{"compound": "Cd2HfGeO6", "space_group": "R3", "method": "LDA", "hole mass (harmonic mean over directions) [m_e]": 2.254}
{"compound": "Sb2Te3", "space_group": "#62", "system": "freestanding sheet, 2-layer-thick film", "method": "PBEsol+D3", "remark": "doubtful", "hole mass (harmonic mean over directions) [m_e]": 0.660}
{"compound": "Tl2Na8Cl7FBr2", "space_group": "#6", "method": "PBEsol", "hole mass (harmonic mean over directions) [m_e]": 1.232, "energy of mixing from Na4TlCl4Br and Na4TlF4Br in the R-3m structure [meV/atom]": 8.928}
{"compound": "r-BN", "space_group": "R3m", "system": "sheet, 1 layer", "method": "rev-vdW-DF2", "hole mass (harmonic mean over directions) [m_e]": 0.649}
{"compound": "BaSrTe2O6", "space_group": "Pm", "method": "r2SCAN", "hole mass (harmonic mean over directions) [m_e]": 0.653}
{"compound": "Zn3MgSi4N8", "space_group": "#1", "method": "GLLB-SC", "hole mass (harmonic mean over directions) [m_e]": 1.296}
{"compound": "InScSi2O7", "space_group": "#5", "method": "LDA", "hole mass (harmonic mean over directions) [m_e]": 2.215}
{"compound": "Al2Sc2InYN6", "space_group": "#5", "method": "PBE", "hole mass (harmonic mean over directions) [m_e]": 0.452}
{"compound": "InTe", "space_group": "R3m", "system": "sheet, 2 layers", "method": "r2SCAN+D3(BJ)", "hole mass (harmonic mean over directions) [m_e]": 1.319}
{"compound": "GaInS2", "space_group": "#156", "method": "PBE+D3(BJ)", "hole mass (harmonic mean over directions) [m_e]": 0.299}
{"compound": "SnHf2GeO8", "space_group": "#71", "method": "LDA", "hole mass (harmonic mean over directions) [m_e]": 1.605, "shear modulus (Hill average) [GPa]": 104.8, "Young's modulus (Hill average) [GPa]": 273.2, "highest zone-centre vibration of the computed cell [cm⁻¹]": 804.4, "energy of mixing from HfGeO4 and HfSnO4 in the Cmmm structure [meV/atom]": 3.700, "Poisson's ratio (Hill average)": 0.303}
{"compound": "Be4Te3Se", "space_group": "#215", "method": "PBEsol+D3", "hole mass (harmonic mean over directions) [m_e]": 0.280}
{"compound": "AlGaInAs3", "space_group": "#44", "method": "PBEsol+SOC", "hole mass (harmonic mean over directions) [m_e]": 0.068}
{"compound": "Zr2Se3S", "system": "sheet", "method": "PBE", "hole mass (harmonic mean over directions) [m_e]": 0.188}
{"compound": "MoWSeTe3", "space_group": "#12", "system": "freestanding sheet, 1L", "method": "PW91", "hole mass (harmonic mean over directions) [m_e]": 0.568}
{"compound": "In2Sc3N5", "space_group": "#12", "method": "PBE", "remark": "doubtful", "hole mass (harmonic mean over directions) [m_e]": 0.792}
{"compound": "TiZrCl8", "space_group": "#3", "method": "LDA", "remark": "doubtful", "hole mass (harmonic mean over directions) [m_e]": 1.372}
{"compound": "NbTaSc2N4O2", "space_group": "#38", "method": "r2SCAN+rVV10", "hole mass (harmonic mean over directions) [m_e]": 0.596}
{"compound": "KLaTi2O6", "space_group": "I-42m", "method": "PBEsol", "remark": "doubtful", "hole mass (harmonic mean over directions) [m_e]": 1.200}
{"compound": "AlInSe2", "system": "freestanding sheet", "method": "PBEsol", "hole mass (harmonic mean over directions) [m_e]": 3.113}
{"compound": "WMoS2Te2", "space_group": "Cm", "method": "r2SCAN+rVV10", "hole mass (harmonic mean over directions) [m_e]": 1.338}
{"compound": "2H-SnS2", "space_group": "#164", "system": "freestanding sheet, 4-layer-thick film", "method": "r2SCAN+D3(BJ)", "hole mass (harmonic mean over directions) [m_e]": 1.915}
{"compound": "Ga2In4Se5S", "space_group": "#8", "system": "freestanding sheet, 2-layer-thick film", "method": "r2SCAN+D4", "hole mass (harmonic mean over directions) [m_e]": 2.243}
{"compound": "CaH2O2", "space_group": "P-3m1", "system": "sheet, 2 layers", "method": "PBE+D3(BJ)", "hole mass (harmonic mean over directions) [m_e]": 1.259}
{"compound": "Na2BrF", "space_group": "P4/mmm", "method": "vdW-DF-cx", "hole mass (harmonic mean over directions) [m_e]": 1.771, "shear modulus (Hill average) [GPa]": 17.23, "Young's modulus (Hill average) [GPa]": 42.74, "energy of mixing from NaF and NaBr in the Fm-3m structure [meV/atom]": 208.1, "Poisson's ratio (Hill average)": 0.240, "longitudinal speed of sound in a polycrystal [km/s]": 4.240}
{"compound": "TiSnSiO6", "space_group": "P1", "method": "TPSS", "remark": "doubtful", "hole mass (harmonic mean over directions) [m_e]": 3.797}
{"compound": "TaRb2CsO8", "space_group": "#121", "method": "optB86b-vdW", "hole mass (harmonic mean over directions) [m_e]": 4.591, "energy of mixing from Rb3TaO8 and Cs3TaO8 in the I-42m structure [meV/atom]": 2.614}
{"compound": "TiSi3O8", "space_group": "#71", "method": "PBEsol", "hole mass (harmonic mean over directions) [m_e]": 1.430, "energy of mixing from TiO2 and SiO2 in the P42/mnm structure [meV/atom]": 67.35}
{"compound": "ZrBr4", "space_group": "P2/c", "method": "LDA", "remark": "doubtful", "hole mass (harmonic mean over directions) [m_e]": 1.151}
{"compound": "ZnMgCl4", "space_group": "#10", "method": "PBE+D3(BJ)", "hole mass (harmonic mean over directions) [m_e]": 1.387, "shear modulus (Hill average) [GPa]": 12.39, "Young's modulus (Hill average) [GPa]": 31.65}
{"compound": "PbSbAsO6", "space_group": "#149", "method": "r2SCAN", "hole mass (harmonic mean over directions) [m_e]": 0.639, "energy of mixing from PbAs2O6 and PbSb2O6 in the P-31m structure [meV/atom]": 15.01}
{"compound": "Nb3Ga2AlN8", "space_group": "#6", "method": "rev-vdW-DF2", "remark": "doubtful", "hole mass (harmonic mean over directions) [m_e]": 1.481}